DFT results

1. rhombohedral Pd3Sn4 (10-11) [R-3m], 11.0 Å thin film: GGA-PBEsol surface energy 0.86 J/m²
2. Sc3Zr [P4/mmm]: PET-OMat-S (machine-learned potential) shear modulus (Hill average) 22.55 GPa, Young's modulus (Hill average) 59.75 GPa, elastic constant C11 96.15 GPa, elastic constant C12 27.79 GPa, elastic constant C13 47.54 GPa, elastic constant C33 74.06 GPa
3. LaGaSe2 [Pm], neutral Se vacancy (next to 2 Ga), 24-atom cell: AM05 calculated widest gap near the Fermi level 0.377 eV, calculated gap between filled and empty levels 0.377 eV
4. trigonal Co3GaMn2 [P-3m1]: GGA-PBEsol density of states within about 0.4 eV of the Fermi level 0.710 states/eV per atom, spin polarisation near the Fermi level 71.29 %, largest spin moment on one atom 2.634 μB